First-principles data

At the transition-state theory on rev-vdW-DF2//r2SCAN+rVV10 (no better than guessing on published processes) level, the initial uptake of MoCl5 with no inhibitor on adsorbate-free Mo(110) paired with beta-Si₃N₄(0001) having 6.0 OH and 6.0 NH per square nanometre (precursor at 10 Pa) (remark: this method missed its lab check on sticking probabilities; first steps on ideal surfaces, not a film's selectivity; the slab has a lower form; this approach missed its lab check on selectivity; uptake on Mo(110) may be too high; uptake on hydroxylated Si3N4 may be too high) shows a log10 of the uptake rate ratio, Mo(110) versus hydroxyl-terminated Si₃N₄, 250 °C of 6.5, a log10 of the uptake rate ratio, Mo(110) versus hydroxyl-terminated Si₃N₄, 400 °C of 6.0 and a log10 of the uptake rate ratio, Mo(110) versus hydroxyl-terminated Si₃N₄, 550 °C of 5.7.